DFT results

We ran r2SCAN+rVV10 on monolayer GeS (SnS type) (zigzag lattice constant changed by +2%, armchair unchanged, internal coordinates relaxed from a polar input structure) (remark: not checked against measurements) and found that its a_armchair is 4.596 angstrom, its lattice period along the zigzag axis is 3.606 angstrom, its thickness between the outermost atomic planes is 2.59 angstrom, its polar displacement of the metal atoms along the armchair direction is 0.697 angstrom, its 2D in-plane polarization Pin is 528 pC/m and its Z_eff per metal atom over its polar displacement is 3.9 e.